Calculated properties

Task: estimate the SCAN result for pyrite-type palladium disulfide (space group Pa-3) (remark: doubtful: it includes the strain energy of another functional's geometry).
Answer: ΔE (vs. Pbca phase) 80.08 meV per atom